SrCuMn2O5 [Pbcn] was studied in r2SCAN+U, where its net magnetization equals 0.8 μB per atom.
O5 Sr1 Zr2 [Pna2₁, No. 33] was studied in DFT (r2SCAN), where its net magnetization equals 0.0 μB per atom.
Within r2SCAN+U, Cu2 Ni2 O5 [C2/m, No. 12] is found to have a net magnetization of 0.0 μB per atom.
C1 S3 Sc4 [I4/mmm, No. 139] was studied in DFT (r2SCAN), where its net magnetization equals 0.0 μB per atom.
CeThO4 [P4/mmm] was studied in DFT (r2SCAN), where its net magnetization equals 0.0 μB per atom.
NiAs2O6 [P-31m] was studied in r2SCAN+U, where its net magnetization equals 0.0 μB per atom.
Se3 Sn1 [C2, No. 5] was studied in r2SCAN+rVV10, where its net magnetization equals 0.0 μB per atom.
In2 Nb1 O3 [Cmcm, No. 63] was studied in DFT (r2SCAN), where its net magnetization equals 0.0 μB per atom.